Simulation summary

With r2SCANh, we obtain for tetragonal LiCu₁₅P₁₆N₃₂ (I-4) a ρ_calc of 5.19 g/cc and an energy above the convex hull of competing phases of 0 meV/atom.
Calculations on hexagonal Zr₆CuBi₂ (P-62m) with r2SCAN yield a ρ_calc of 8.46 g/cc, an energy above the convex hull of competing phases of -36 meV/atom, a cohesive energy E_c of 5.10 eV per atom and a N(E_F) of 0.76 per eV per atom.